Computed values

Task: estimate the r2SCAN+D3(BJ)-ATM result for a neutral palladium antisite on the tin site (Pd_Sn) (site 2 of 2) in TiPd12Sn3 (P4/mmm) (32-atom supercell, elemental reference states) (remark: doubtful: it includes the strain energy of another functional's geometry).
Answer: formation enthalpy 1.91 eV

Task: estimate the MACE-MPA-0 (machine-learned potential) result for SrZn3 (R-3m).
Answer: volume per atom 23.5 Å³ per atom

Q: What does SCAN+rVV10 give for a substitutional cadmium impurity at the aluminum site (Cd_Al) in Ga5AlP2Sb4 (P3m1) (1-in-4 replacement)?
A: The maximum spin magnetic moment on a single atom is 0.064 μ_B.

Task: estimate the SG4 result for the (0001) surface of Ba3SrPt3 (R-3) (12.0 Å film).
Answer: work function Φ 1.92 eV

Task: estimate the HSE06 result for YAuIn (10-10) (P-62m) (d_slab = 19.8 Å).
Answer: near-Fermi-level density of states (DOS, window half-width ≈ 0.2 eV) 0.429 states/eV per atom

Task: estimate the PBEsol result for CaScPt2Al (100) (I-4m2) (d_slab = 10.4 Å).
Answer: work function Φ 3.49 eV

Task: estimate the SG4 result for ZnMoN2 (11-20) (P6_3mc) (d_slab = 5.8 Å).
Answer: near-Fermi-level density of states (DOS, window half-width ≈ 0.2 eV) 0.405 states/eV per atom

Task: estimate the r2SCAN-L result for Ir4Ni2Pd3 (Immm).
Answer: near-Fermi-level density of states (DOS, window half-width ≈ 0.4 eV) 1.508 states/eV per atom

Q: What does r2SCAN give for a neutral Li interstitial in Cs2Rb2OBr2 (I4/mmm) (35-atom cell, from the pure elements)?
A: The formation enthalpy is 0.78 eV.

Q: What does PBEsol give for MgMnPd6 (100) (I4mm) (d_slab = 7.8 Å)?
A: The surface energy γ is 1.79 J/m2.

Task: estimate the r2SCAN result for Cl substituting for S (next to 3 Ti) in Hf2TiS4Se2 (P-3m1) (25% Cl).
Answer: total magnetic moment per cell 1 μ_B and maximum spin magnetic moment on a single atom 0.890 μ_B

Task: estimate the PBEsol result for CaCu2In (Pmma) (remark: without LO-TO splitting).
Answer: highest-frequency Γ mode without LO–TO splitting 232 cm-1

Task: estimate the HSE06 result for the (110) surface of Ga2SiSe (I-42d) (4.0 Å film).
Answer: surface energy γ 0.53 J/m2

Task: estimate the r2SCAN result for V4Ru4Ir5 (100) (I4/m) (d_slab = 14.5 Å) (remark: doubtful: it includes the strain energy of another functional's geometry).
Answer: surface energy γ 3.33 J/m2

Q: What does PBEsol give for a neutral missing bismuth atom (V_Bi) in Ga2Sn2Bi (I4/mmm) (25-atom supercell, elemental reference states)?
A: The formation enthalpy is 0.32 eV.

Q: What does r2SCAN+D3(BJ)-ATM give for a neutral sulfur antisite on the selenium site (S_Se) in AlPS2Se2 (P222) (24-atom supercell)?
A: The theoretical largest gap near EF is 1.940 eV and the theoretical energy gap between occupied and unoccupied states is 1.940 eV.

Q: What does r2SCAN give for a neutral missing palladium atom (V_Pd) (4-fold site) in Ca2RhPd3Ge4 (P-4m2) (40-atom supercell, elemental reference states)?
A: The formation enthalpy is 1.78 eV.

Task: estimate the HSE06 result for MgScCu2 (10-10) (P6_3/mmc) (d_slab = 7.6 Å).
Answer: theoretical band gap 0.00 eV

Q: What does HSE06 give for Pt2Cu5 (001) (C2/c) (d_slab = 6.8 Å)?
A: The near-Fermi-level density of states (DOS, window half-width ≈ 0.2 eV) is 0.247 states/eV per atom.

Task: estimate the HSE06 result for Ba2SrIn2As4 (C2/m).
Answer: theoretical band gap 0.60 eV

Task: estimate the PBEsol result for a neutral Zn vacancy in Pd5Zn (P-62m) (36-atom cell).
Answer: near-Fermi-level density of states (DOS, window half-width ≈ 0.4 eV) 1.358 states/eV per atom

Task: estimate the OFR2 result for Y2Pt3PdGa2 (P3m1).
Answer: near-Fermi-level density of states (DOS, window half-width ≈ 0.4 eV) 0.488 states/eV per atom

Task: estimate the HSE06 result for a substitutional zinc impurity at the aluminum site (Zn_Al) (8-fold site) in NbRh2Al3 (P4/mmm) (1-in-12 replacement).
Answer: near-Fermi-level density of states (DOS, window half-width ≈ 0.4 eV) 0.250 states/eV per atom

Task: estimate the HSE06 result for Sn substituting for Si in Ca2Pt6Si3 (P31m) (1 in 9).
Answer: energy of substitution 1.05 eV